First-principles data

According to DFT (r2SCAN), Nb3Ag in Cmmm has a mean Bader basin volume (Nb) of 17.4 Å³ and a mean Bader basin volume (Ag) of 18.9 Å³.
At the r2SCAN+rVV10 level, the Tb-Cu-Bi compound Tb$_5$CuBi$_3$ in P$\bar{6}$2m shows a mean Bader basin volume (Tb) of 20.0 Å³, a mean Bader basin volume (Cu) of 22.0 Å³ and a mean Bader basin volume (Bi) of 38.2 Å³.
At the r2SCAN+rVV10 level, calcium aluminum arsenide (Ca$_3$AlAs$_3$) in Cmce shows a mean Bader basin volume (Ca) of 14.8 Å³, a mean Bader basin volume (Al) of 6.9 Å³ and a mean Bader basin volume (As) of 41.2 Å³.
According to DFT (r2SCAN), the Co-Ru-Al compound Co$_2$RuAl$_3$ in P4/mmm has a mean Bader basin volume (Co) of 17.7 Å³, a mean Bader basin volume (Ru) of 21.6 Å³ and a mean Bader basin volume (Al) of 5.1 Å³.